AlAgTeS(010) surface [Cc], Ag termination above Te, from the bulk band edges | r2SCAN+rVV10 | IP: 5.69 eV